DFT results

| formula | space group | system | method | remark | result |
|---|---|---|---|---|---|
| dissociation of adsorbed CH3CH2CH3 into adsorbed CH3CH2CH2 and H on Ir(111) | - | - | harmonic transition-state theory on optB88-vdW//rev-vdW-DF2 | the same calculation in rev-vdW-DF2 missed its lab check on barriers | lg(k_fwd/s⁻¹) at 200 °C 5.7; lg(k_fwd/s⁻¹) at 300 °C 6.9; lg(k_fwd/s⁻¹) at 400 °C 7.7; log10(k_rev/s⁻¹) at 300 °C, per site at unit coverages 6.8; log10 of the reaction probability per incident gas molecule at 300 °C -4.3 |
| Cu | Fm-3m | cleavage through a sheet of Fe on Cu sites in the (111) plane, 4.52 Fe per nm² or 1 per 4 primitive cells of the plane, neutral cell, cut between atomic planes 2.06 Å apart | r2SCAN meta-GGA | - | traction at a rigid opening displacement of 0.25 Å 18.4 GPa; traction at a rigid opening displacement of 0.45 Å 22.3 GPa; traction at a rigid opening displacement of 0.51 Å 22.4 GPa; traction at a rigid opening displacement of 0.65 Å 21.7 GPa; traction at a rigid opening displacement of 0.9 Å 18.3 GPa; traction at a rigid opening displacement of 1.4 Å 11.0 GPa |